Computed values

We ran the study of a defect in DD-RSH-CAM (with r²SCAN's lattice and size correction) on V on Hf's site in HfGeO4 [I41/a] and found that its donor ionisation energy E_C − E_D calculated with DD-RSH-CAM is 6.58 eV, its acceptor charge transition level (CTL) of the defect above E_V in DD-RSH-CAM is 2.26 eV and its deepest defect level from the nearest band edge (DD-RSH-CAM) is 2.27 eV. When Sn_i in SiS2 [P21/c] is calculated with the study of a defect in DD-RSH-CAM (with r²SCAN+rVV10's lattice and size correction), the donor ionisation energy E_C − E_D calculated with DD-RSH-CAM is 2.49 eV, the acceptor charge transition level (CTL) of the defect above E_V in DD-RSH-CAM is 4.46 eV and the deepest defect level from the nearest band edge (DD-RSH-CAM) is 2.49 eV.